Task: estimate the DFT-PBEsol result for the (10-10) surface of D019 Fe3Ge in P63/mmc (8.8 Å film).
Answer: work function φ 4.7 eV

Q: What does r²SCAN+SOC give for the (10-10) surface of Ba2Al in P-62m (22.7 Å film)?
A: The work function φ is 2.0 eV.